DFT results

crystal & space group & case & functional & remark & surface energy relative to the bulk and H2 molecules [J/m²] \\
\hline
Ge2 Si1 Sn3 (100) surface & I-4m2 & d_slab = 4.3 Å, hydrogen termination & PET-OMat-S (machine-learned potential) & - & 0.285 \\
ordered Sn0.5Ge0.25Si0.25 (010) surface & Pm & d_slab = 6.4 Å, hydrogen termination & HSE06 & doubtful: it includes the strain energy of another functional's geometry & 0.259 \\
ordered Sn0.5Ge0.5 (0001) surface & P63/mmc & d_slab = 14.1 Å, hydrogen termination & r²SCAN+SOC & doubtful: it includes the strain energy of another functional's geometry & 0.425 \\
SiSn & Pmna & (100) surface, 6.3 Å film, hydrogen-capped & r²SCAN & - & 0.197 \\